Computed values

According to DFT-PBEsol, Sb substituting for Te in zinc-blende CdTe (F-43m) (1 in 16) has a lattice constant a of 6.485 Å, a mean distance from the doped site to its 4 nearest neighbours of 2.736 Å and a change in volume per atom of -0.292 %.
At the r2SCAN+D4 level, a sheet of trigonal ordered InSe$_{0.5}$S$_{0.5}$ (P3m1, no. 156) (thickness of 4 layers) (remark: doubtful) shows an electron affinity of 4.55 eV.
According to DFT-PBE, a neutral O vacancy (site 1 of 2) in ScGe2NbO8 (I-4) (24-atom cell, from the pure elements) (remark: doubtful: it includes the strain energy of another functional's geometry) has a formation energy of 3.45 eV.
According to DFT-PBEsol, the (0001) facet of β-Si$_{3}$N$_{4}$ (4.4 Å thick film) (remark: doubtful: it includes the strain energy of another functional's geometry) has a surface energy of 3.15 J/m2. Experiment gives Si3N4 (phase not stated) a mean surface energy of 1.8 J/m² (clean powder).
At the WC level, the (001) facet of orthorhombic ordered Zr$_{0.5}$Ti$_{0.5}$N (Pmmn, no. 59) (12.4 Å thick film) shows a density of states within about 0.2 eV of the Fermi level of 0.486 states/eV per atom.
According to MACE-MPA-0 (machine-learned potential), rhombohedral BaScAlB$_{2}$O$_{7}$ (R3, no. 146) has a shear modulus (Hill average) of 17.41 GPa, a Young's modulus (Hill average) of 48.62 GPa, a highest zone-centre vibration of the computed cell of 1215 cm⁻¹, an energy of mixing from BaAl2B2O7 and BaSc2B2O7 in the R32 structure of 8.956 meV/atom, a Poisson's ratio (Hill average) of 0.396 and a longitudinal speed of sound in a polycrystal of 5.946 km/s.
According to DFT-PBE, the (11-20) surface of In3P2Sb (P3m1) (4.4 Å film) has a surface energy of 0.33 J/m2.
At the SevenNet-0 (machine-learned potential) level, tetragonal Sr$_{2}$CoNiO$_{5}$ (P4/mmm, no. 123) shows a shear modulus (Hill average) of 39.78 GPa, a Young's modulus (Hill average) of 105.2 GPa, an elastic constant C11 of 171.4 GPa, an elastic constant C12 of 34.09 GPa, an elastic constant C13 of 73.59 GPa and an elastic constant C33 of 201.4 GPa.
According to DFT-PBE, a neutral P monovacancy ($\mathrm{V_{P}}$) in cristobalite-like BPO$_{4}$ (30-atom supercell, elemental reference states) has a formation energy of 11.69 eV.
At the HSE06@PBE level, monoclinic GaAlSe$_{3}$ (Cm, no. 8) shows a computed smallest direct gap of 1.656 eV.
According to DFT-PBEsol, the (100) facet of tetragonal Sr$_{2}$RuNbO$_{6}$ (I4/m, no. 87) (8.4 Å thick film) has a surface energy of 1.41 J/m2.
At the SevenNet-0 (machine-learned potential) level, a neutral Ni monovacancy ($\mathrm{V_{Ni}}$) in tetragonal TiNiSi$_{2}$ (P4/mmm, no. 123) (32-atom supercell, elemental reference states) (remark: doubtful: it relaxed to a cell whose proportions differ from the given one's by over 8%) shows a formation energy of 0.68 eV.
According to PET-OMat-S (machine-learned potential), cubic InW (Pm-3m, no. 221) has an energy of mixing from W and In in the Im-3m structure of 964.9 meV/atom.
At the DFT-PBEsol level, a sheet of Ga$_{6}$Te$_{3}$Se$_{2}$S (remark: doubtful) shows an electron affinity of 3.84 eV.
According to LDA (VWN), a substitutional Ru impurity at the Ir site ($\mathrm{Ru_{Ir}}$) in tetragonal IrCu$_{6}$Al (P4/mmm, no. 123) (1 out of 4) has a density of states within about 0.4 eV of the Fermi level of 0.381 states/eV per atom.
At the PW91 level, delta-AuSn (P63/mmc) shows a density of states within about 0.2 eV of the Fermi level of 0.320 states/eV per atom and a mean Fermi velocity of 11.43 10⁵ m/s.